Calculations on W2TiO8 in P-3m1, #164 with HSE06+D3 yield a volume of 15.5 Å³ per atom.

Calculations on Al2Pt2Ce in P4/nmm, #129 with r²SCAN (remark: doubtful) yield a volume of 18.9 Å³ per atom.